Simulation summary

At the level of a mean-field microkinetic model on rev-vdW-DF2 (worse than guessing on published processes), thermal ALD of CuAl2 on Al/Cu-terminated θ-CuAl2(101) from Cu(hfac)(cod), then AlI3, then H2 (doses: 10 Pa for 2 s then 100 Pa for 10 s then 100 Pa for 10 s, with 5 s purges, cod: 1,5-cyclooctadiene, hfac: hexafluoroacetylacetonate) (remark: this model missed its lab check; the precursor already loosens a ligand as it lands; the model has no sink for the precursor's carbon, so any that stays limits growth; saturation is unsure, as dense layers rebuild the surface; no growth of CuAl2, with solid C favoured; that may be false, as this functional puts deposition too far uphill; not yet steady) shows a net Al growth per cycle at 200 °C of -0.012 atoms/nm² and a net Cu growth per cycle at 200 °C of 0.00 atoms/nm².
According to a mean-field microkinetic model on rev-vdW-DF2 (worse than guessing on published processes), NiAl growth by thermal ALD (Ni(CO)4 → Al(CH3CH(CH2)CH3)3) on NiAl(110) with Al/Ni termination (doses: 10 Pa for 2 s then 100 Pa for 10 s, with 5 s purges) (remark: this model missed its lab check; growth from the precursor alone may be false; the model has no sink for the precursor's carbon, so any that stays limits growth; unlimited, CVD-like growth from an endless supply of gas, off the film's composition, with solid C favoured; not yet steady) has a net Al growth per cycle at 200 °C of 0.039 atoms/nm² and a net Ni growth per cycle at 200 °C of 4800 atoms/nm².
At the level of a mean-field microkinetic model on rev-vdW-DF2 (worse than guessing on published processes), thermal ALD of Ni2Al3 on Al-terminated Ni2Al3(10-11) from Ni(CH2CHCH2)Cp, then AlI3, then H2 (doses: 10 Pa for 2 s then 100 Pa for 10 s then 100 Pa for 10 s, with 5 s purges) (remark: this model missed its lab check; growth from the precursor alone may be false; the model has no sink for the precursor's carbon, so any that stays limits growth; no growth of Ni2Al3, with solid C favoured; that may be false, as this functional puts deposition too far uphill) shows a net Al growth per cycle at 100 °C of 0.00 atoms/nm², a net Ni growth per cycle at 100 °C of 0.00 atoms/nm², a net Al growth per cycle at 200 °C of 0.00 atoms/nm² and a net Ni growth per cycle at 200 °C of 0.00 atoms/nm².
At the level of a mean-field microkinetic model on RPBE//rev-vdW-DF2 (worse than guessing on published processes), thermal ALD of RhAl on Al/Rh-terminated RhAl(110) from Rh(Me-amd)(CO)2, then AlH3(N(CH3)3) (doses: 10 Pa for 2 s then 100 Pa for 10 s, with 5 s purges, Me-amd: N,N'-dimethylacetamidinate) (remark: this model missed its lab check; growth from the precursor alone may be false; the precursor already loosens a ligand as it lands; the model has no sink for the precursor's carbon, so any that stays limits growth; unlimited, CVD-like growth from an endless supply of gas, off the film's composition; the co-reactant alone keeps depositing its own metal) shows a net Al growth per cycle at 100 °C of 25 atoms/nm² and a net Rh growth per cycle at 100 °C of 3.2 atoms/nm².
At the level of a mean-field microkinetic model on r2SCAN+rVV10//rev-vdW-DF2 (worse than guessing on published processes), thermal ALD of ZrAl3 on Al-terminated D023-ZrAl3(110) from Zr(N(CH3)2)4, then Al(CH3)3 (doses: 10 Pa for 2 s then 100 Pa for 10 s, with 5 s purges) (remark: this model missed its lab check; growth from the precursor alone may be false; the model has no sink for the precursor's carbon, so any that stays limits growth; saturation is unsure, as dense layers rebuild the surface; the cycles deposit an excess of the co-reactant's metal, with solid C favoured; the co-reactant alone keeps depositing its own metal; the precursor alone deposits more if its residues can form a compound; not yet steady) shows a net Al growth per cycle at 400 °C of 45 atoms/nm² and a net Zr growth per cycle at 400 °C of 0.00 atoms/nm².
According to a mean-field microkinetic model on optB88-vdW//rev-vdW-DF2 (worse than guessing on published processes), thermal ALD of RuAl on Al/Ru-terminated RuAl(110) from [RuCl2(CO)3]2, then Al(CH3CH(CH2)CH3)3 (doses: 10 Pa for 2 s then 100 Pa for 10 s, with 5 s purges) (remark: this model missed its lab check; growth from the precursor alone may be false; the model has no sink for the precursor's carbon, so any that stays limits growth; unlimited, CVD-like growth from an endless supply of gas, off the film's composition, with solid C favoured; the amount may depend on the film's assumed reach) has a net Al growth per cycle at 200 °C of 46 atoms/nm², a net Ru growth per cycle at 200 °C of 32 atoms/nm², a net Al growth per cycle at 300 °C of 60 atoms/nm², a net Ru growth per cycle at 300 °C of 31 atoms/nm², a net Al growth per cycle at 400 °C of 68 atoms/nm² and a net Ru growth per cycle at 400 °C of 34 atoms/nm².